Calculated properties

* tetragonal Ho3Pt2 [P4/mbm, tetragonal]: DFT (r2SCAN) crystal density 12.77 g/cc, DOS at the Fermi level 0.488 per eV per atom
* tetragonal ZrTl2 [P4/mmm, tetragonal]: DFT (r2SCAN) crystal density 9.49 g/cc, decomposition energy (negative if stable) 111 meV atom⁻¹, crystal binding energy relative to isolated atoms 3.28 eV per atom, DOS at the Fermi level 0.51 per eV per atom
* Ga15ReN16 [I-43m]: r²SCANh crystal density 6.60 g/cc, decomposition energy (negative if stable) 136 meV atom⁻¹
* monoclinic Li2H3IO6 [Cm, monoclinic]: r²SCAN+D4 crystal density 3.67 g/cc, decomposition energy (negative if stable) 7 meV atom⁻¹